Computed values

r2SCAN meta-GGA predicts that monoclinic AsP2SbSi2Zn2 in C2, no. 5 has a formation energy of -0.23 eV per atom. AM05 gives tetragonal PdPtTi4 in P4/mmm, no. 123 a formation energy of -0.58 eV per atom. HSE06 hybrid DFT gives trigonal Hf2O9Pb3Ti in P3m1, no. 156 a formation energy of -2.49 eV per atom. HSE06 hybrid DFT gives tetragonal CrV5 in P4/mmm, no. 123 a formation energy of 0.14 eV per atom. r2SCAN meta-GGA predicts that tetragonal K2O4S in I4/mmm, no. 139 has a formation energy of -1.08 eV per atom. In experiments on K2O4S (arcanite, Pnma), the formation enthalpy is -2.1288 eV/atom (298 K). HSE06 hybrid DFT predicts that tetragonal AsGeRu2Sr in I4mm, no. 107 has a formation energy of -0.72 eV per atom. GGA-PBEsol gives rhombohedral HgMg5S4Te2 in R3, no. 146 a formation energy of -0.99 eV per atom. PET-OMat-S (machine-learned potential) predicts that monoclinic AlAs2In2P in Cm, no. 8 has a formation energy of -0.32 eV per atom.